| compound | case | functional | remark | activation energy E_a, referenced to the adsorbed state [eV] | E_TS − E_separated reactants [eV] | reverse activation energy from the adsorbed products [eV] |
|---|---|---|---|---|---|---|
| OH/H-terminated Si(100)-(2×1), one OH and one H per dimer, with the OH groups all on one side of the row | etch step (*Si)2(*SiH)Si(OH) + HF(g) + HF(g) → (*Si)(*SiH)SiF(OH) + *SiH + HF(g) (HF breaking the Si-Si back bond, with a second HF as the proton's relay), 1.18 nm^2 surface supercell | ωB97M-V//r2SCAN+rVV10 with a CCSD(T) cluster correction | r2SCAN+rVV10 missed its lab check on barriers | 1.91 | 0.64 | 1.79 |